Computed values

According to LDA, the (1 1 0) face of ZnMg₂S₂Se (space group Cmc2₁) (d_slab = 18.0 Å) has a surface energy of 0.57 J/m2.
According to PBEsol, a V_Zn× center (site 4 of 7) in Zn₇MgS₄Se₄ (space group P1) (32-atom supercell, elemental reference states) has a defect formation energy of 3.37 eV.
At the r²SCAN level, the (0 1 0) face of Ga₃In₂P₂Sb₃ (space group Cm) (d_slab = 8.5 Å) shows an ionization energy of 5.07 eV.
At the r²SCAN level, the (1 1 0) face of Mg₂PtSn intermetallic (space group P4/mmm) (d_slab = 4.4 Å) (remark: doubtful) shows a work function of 3.95 eV.
According to r²SCAN, a V_Sn× center (site 1 of 3) in Ba₂Au₃Sn₄Ge (barium gold tin germanide) (space group P4̄m2) (30-atom supercell, elemental reference states) has a defect formation energy of 0.88 eV.
According to r2SCAN+D3(BJ), TiSiC2 (space group P-4m2) has an energy of formation of -0.19 eV/atom.
At the MS-B86bl level, a Cᵢ× center in W₄C₃ (tungsten carbide) (space group R3̄m) (28 atoms per supercell) shows a density of states within about 0.4 eV of the Fermi level of 0.462 states/eV per atom.
According to LAK, Ca3Cu2O5 (space group Immm) has a density of states within about 0.4 eV of the Fermi level of 0.186 states/eV per atom.
According to HISS, the (1 1 1) face of PuRh₃ intermetallic (space group Pm3̄m) (d_slab = 11.4 Å) has a calculated band gap of 0.00 eV. Experiment gives bulk PuRh3 (AuCu3 type, Pm-3m) a band gap of 0 eV (metallic, no gap).
At the r²SCAN level, the (100) surface of Zn2Ge3O8 (space group C2/m) (4.8 Å film) shows a surface energy of 0.63 J/m2.
At the LDA level, the (101̄0) face of Nb₂CuAl₃ intermetallic (space group P6₃/mmc) (d_slab = 13.3 Å) (remark: doubtful: it includes the strain energy of another functional's geometry) shows a surface energy of 2.33 J/m2.
At the rMS-RPBEl level, Al₃GaN₂As₂ (space group P1) shows a density of states within about 0.4 eV of the Fermi level of 0.056 states/eV per atom.
According to r2SCAN+SOC, a Sn_In center (site 1 of 3) in AuInBi intermetallic (space group P3m1) (substituted fraction x = 1/12) (remark: doubtful: this method may have relaxed the cell to another structure than the given one) has a substitution energy of 0.39 eV.
According to PBEsol, Sc₃Au₂Ga₄ intermetallic (space group C2/m) has a density of states within about 0.2 eV of the Fermi level of 0.542 states/eV per atom, a shear modulus (Hill average) of 54.41 GPa, a Young's modulus (Hill average) of 138.7 GPa, a Poisson's ratio (Hill average) of 0.274, a longitudinal speed of sound in a polycrystal of 4.559 km/s and a transverse speed of sound in a polycrystal of 2.543 km/s.
According to PBEsol, the (1 1 0) face of Ti₄NbRu₅ intermetallic (space group P4/mmm) (d_slab = 8.7 Å) has a work function of 4.58 eV.
At the PET-OMat-S (machine-learned potential) level, a Hg_Zn center (next to 7 Cu, 1 Pt and 6 Zn) in PtCu₂Zn₃ intermetallic (space group P3̄m1) (substituted fraction x = 1/18) shows a substitution energy of 0.78 eV.